First-principles data

1. Ga in place of one Si atom in the top plane of the Ru/Si-terminated CsCl-type RuSi(110) surface: RPBE on rescaled rev-vdW-DF2 geometries (remark: the same calculation in rev-vdW-DF2 missed its lab check on pure metals) substitution energy (Ga taken from gaseous GaH3 minus 3/2 H2, Si returned to solid Si) -1.23 eV, segregation energy (from the like site 4.2 Å deep, negative if this site is favored) -0.61 eV
2. OH-terminated amorphous TiO2 (4.1 OH nm⁻²), reaction C5H7O2* + H2O → Hacac + OH* at a full inhibitor layer of acetylacetone (enol) (bound by Hacac + OH* → C5H7O2* + H2O; 2.0 per nm²), surface cell area 1.46 nm²: r2SCAN+rVV10 (remark: one patch of a glass that a learned potential made) Bader charge of the reacting Ti atom at the transition state 2.40 e, Bader charge of the reacting H atom at the transition state 0.67 e
3. tetragonal P42/nmc ZrO2 co-doped with Al on 12.5% of cation sites and F on 6.25% of anion sites, stress-free, Zr28Al4O60F4 SQS supercell, one configuration: LDA (remark: the same calculation in r2SCAN+rVV10 missed its lab check; the tetragonal cell is distorted, and is tetragonal only on average) mean static permittivity (at fixed strain) 35.3, lowest principal static permittivity (at fixed strain) 19.4, middle principal static permittivity (at fixed strain) 39.5, highest principal static permittivity (at fixed strain) 47.0
4. CH2CCH* + O* → CHCCH* + OH* on Mo(110): r2SCAN+rVV10//rev-vdW-DF2 (remark: not checked against measurements) reaction energy (each species adsorbed separately) 0.75 eV
5. V_O in TaN(001)/a-HfO2/TaN(001) with 4.8×10¹⁴ cm⁻² extra O, in a-HfO2, 9.6 Å from the outermost atomic plane of the electrode at interface 2, coordinated by 4 Hf, 8.0×10¹³ cm⁻²: LAK (remark: one site in one model) charge state at the electrode's Fermi level 0.00 e
6. H(ads) layer on Si/Ti-terminated TiSi2(131) (C54 structure with a < b < c), supercell area of 1.11 nm²: r2SCAN+rVV10//rev-vdW-DF2 (remark: not checked against measurements) mean formation energy per adsorbate (0.9 per nm², against H2(g)) -0.26 eV, mean formation energy per adsorbate (2.7 per nm², against H2(g)) -0.26 eV, mean formation energy per adsorbate (5.4 per nm², against H2(g)) -0.23 eV, mean formation energy per adsorbate (8.1 per nm², against H2(g)) -0.25 eV, mean formation energy per adsorbate (10.9 per nm², against H2(g)) -0.25 eV, mean formation energy per adsorbate (13.6 per nm², against H2(g)) -0.23 eV
7. Ti at the Σ9 symmetric tilt GB in fcc Rh with boundary plane (221) and tilt axis [1-10], GB solute coverage = 1.15 atoms nm⁻²: RPBE (remark: the same calculation in r2SCAN missed its lab check) segregation energy from its most stable site in bulk Rh (negative if bound) (most stable site) -0.16 eV
8. intermediate in the aqueous oxidation of the Si-Sb bond of SiH2(OH)-SbH2 (a cluster model of antimony-doped silicon) by HO2⁻, 3 further explicit waters, etchant at 1 mol/L, multistep oxidation; at this point: adduct: B3LYP-D4/C-PCM Si-Sb distance (bond to the leaving group) 2.905 Å
9. CH3C(CH3)NH adsorbate on the N/Ti-terminated TiN(100) facet: optB88-vdW//rev-vdW-DF2 (remark: the same calculation in rev-vdW-DF2 missed its lab check on binding energies) harmonic free energy of adsorption at 10 Pa (200 °C) 0.15 eV, harmonic free energy of adsorption at 10 Pa (300 °C) 0.40 eV, harmonic free energy of adsorption at 10 Pa (400 °C) 0.65 eV
10. ferroelectric Pca2_1 Hf0.5Zr0.5O2(001) film sandwiched between W(110) electrodes under short-circuit conditions, 8 cation planes thick, ordered alloy, bcc W strained to fit the film, abrupt single-domain model, polarization counted from cubic fluorite, with 1/2 O removed and 1/2 F added for each outermost cation at its top interface: RPBE on r2SCAN+rVV10 geometries (remark: not checked against measurements; such voltages were far off in lab checks, mostly with the wrong sign) built-in voltage (top electron barrier minus bottom, at zero displacement field) -0.18 V
11. equilibrium [PtCl2(H2O)2](aq) + Cl⁻(aq) ⇌ [PtCl3(H2O)]⁻(aq) + H2O: PBE0-D3(BJ)/SMD//B3LYP-D4 with 12 explicit outer waters (remark: the same calculation in ωB97M-V/SMD missed its lab check; the method's mean absolute error on like measurements is 2.2 log units) log10 of the binding constant at 25 °C 4.0
12. wurtzite GaN, Ga-site Ta (TaGa), q = +2, defect density 1×10²⁰ cm⁻³, without phonon-carrier scattering, orientational average: HSE06 (partly with r2SCAN force constants) + T-matrix and Boltzmann transport (remark: the same calculation in r2SCAN missed its lab check on dopants that give free carriers; the defect's scattering is probably a little low; from a small supercell, whose images affect the defect strongly) lattice thermal conductivity at 300 K (free paths limited by boundaries to 20 nm) 15.8 W/(m K), lattice thermal conductivity at 300 K (free paths limited by boundaries to 100 nm) 32.1 W/(m K), lattice thermal conductivity at 300 K (free paths limited by boundaries to 1000 nm) 56.1 W/(m K)
13. CH3CNHCH(ads) on Ru(0001): r2SCAN+rVV10//rev-vdW-DF2 (remark: the same calculation in rev-vdW-DF2 missed its lab check) formation energy (against CH4(g), NH3(g) and H2(g)) 2.88 eV
14. polar orthorhombic (Pca21) ZrO2 with Sc on 6.25% of the cation sites and compensating vacancies on 1.56% of the O sites, (001) film at +3% biaxial strain, one quasi-random Zr30Sc2O63 cell, single domain, axis 1 the long one and 3 along the polarization as counted from fluorite: LDA (remark: not checked against measurements) piezoelectric constant e33 -2.41 C/m², piezoelectric constant e31 -2.71 C/m², piezoelectric constant e32 -2.02 C/m², piezoelectric constant e15 -0.55 C/m², piezoelectric constant e24 0.50 C/m²
15. ZrO2 in the monoclinic P21/c phase with cation-site fractions of 3.12% Ga and 3.12% Sc and a compensating O-site vacancy fraction of 1.56%, stress-free, Zr30GaScO63 SQS supercell, one configuration: GGA-PBEsol mean static permittivity (at fixed strain) 20.8, lowest principal static permittivity (at fixed strain) 17.5, middle principal static permittivity (at fixed strain) 21.6, highest principal static permittivity (at fixed strain) 23.1
16. surface obtained by adsorbing 14.4 HF per nm² on bare a-Al2O3, 1.11 nm² supercell: r2SCAN+rVV10 (remark: a rebuilt layer, which a real surface needn't reach; one patch of a glass that a learned potential made; the slab may be too thin) mean Bader charge before the modification (lifted surface Al bonded to 2 F of the added atoms) 2.58 e, mean Bader charge after the modification (lifted surface Al bonded to 2 F of the added atoms) 2.62 e, mean length of the intact back bonds to O before the modification (lifted surface Al bonded to 2 F of the added atoms) 1.754 Å, mean length of the intact back bonds to O after the modification (lifted surface Al bonded to 2 F of the added atoms) 1.842 Å
17. C2H4_ad → 2 CH2_ad on Ir(211): r2SCAN+rVV10//rev-vdW-DF2 (remark: not checked against measurements) reaction energy (each species adsorbed separately) -0.26 eV
18. a free-standing (011) film of 8 cation layers cut from polar orthorhombic (Pca21) Hf0.5Zr0.5O2, polar axis c, Hf and Zr in alternate planes, 1×2 cell, with 1 × (OH⁻ added on the positive face and H⁺ added on the negative face) per 75 Å² cell: r2SCAN+rVV10 (remark: not checked against measurements; includes the effect of the field from its faces' net charge) excess energy per surface area (mean of both faces, relative to the crystal and free H2O at 0 K) 1.696 J/m², energy relative to the bulk monoclinic (P21/c) phase and free H2O at 0 K 534.5 meV per cation
19. (101)-oriented alpha-cristobalite SiO2 with 4.9 Q3 Si-OH surface sites per nm², gain peak (mostly the bend of OH bonded to Si) in the infrared difference spectrum (after less before, reacting groups only, field normal to the surface, 20 cm-1 line width) of the step O-H* + SiMe2(NMe2)2 → O-SiMe2(NMe2)* + HNMe2, 1.6 nm² surface cell: r2SCAN+rVV10 (remark: such values missed their lab check in r2SCAN+rVV10; the product may have lower forms) harmonic wavenumber 1279 cm-1
20. amorphous InGaZnO4 with 6.9 OH per nm², Al atom (bonded to 3 C, and to O of the surface) of intact adsorbed AlEt3, coverage 0.86 per nm²: HSE06 ΔSCF on r2SCAN+rVV10 geometries (remark: not checked against measurements; one small patch, and a learned potential made the glass; the surface is metastable, as it has a lower form; at best metastable, as a reacted form is lower) core-level Al 2p3/2 binding-energy shift (relative to Al bonded to 3 C in gaseous AlEt3) -2.15 eV
21. H interstitial in 1:1:4 (In:Ga:Zn) amorphous In-Ga-Zn oxide, q = +1, hydroxyl site: O coordinated by Ga (1.87 Å), Ga (1.94 Å), next O 1.75 Å away from H: r²SCAN (remark: a learned potential made the glass; this method's wavenumbers just missed their lab check) harmonic O-H stretch wavenumber 3210 cm-1, O-H bond length 0.990 Å, Bader charge of H 0.64 e
22. gas-phase abstraction Ru(cymene)(tmm) + OH → Ru(cyclo[C(C(CH3)2)CHCHC(CH3)CHCH])(tmm) + H2O, cymene: p-cymene, tmm: trimethylenemethane: r2SCAN-D4//ωB97X-D3(BJ) (remark: the same calculation in ωB97M-V missed its lab check on transition metals' reaction enthalpies) reaction enthalpy at 298 K -140.2 kJ/mol
23. Fe-doped m-ZrO2 (P21/c), 18.8 cat% Fe, with 4.69% compensating O vacancies, stress-free, Zr26Fe6O61 SQS supercell, one configuration: r²SCAN (remark: not checked against measurements; an electronic state is unsure) mean optical permittivity 5.03
24. an intermediate of the gas-phase ligand exchange NbF5 + AlH3 → NbHF4 + AlH2F, singlet, with both the old and the new bonds: ωB97X-D3(BJ) entropy at 298 K and 1 bar relative to the separated reactants -142.4 J/(mol K), Nb-Al distance (additional bond between the two reactants) 2.97 Å, Nb-Al Mayer bond order (additional bond between the two reactants) 0.21, total Hirshfeld charge on the first reactant's atoms 0.00 e